Simulation summary

band alignment (HSE06, as a correction to r2SCAN+rVV10) run on YBi2O4I(0 0 1) slab (P4/mmm, No. 123), against: water finished: HER driving force of conduction-band electrons at pH 7 from HSE06 = -0.73 eV, band-edge overpotential for oxygen evolution χ(O₂) at pH 7 (HSE06) = 1.86 eV, lesser of the available HER and OER overpotentials in neutral water at the HSE06 level = -0.73 eV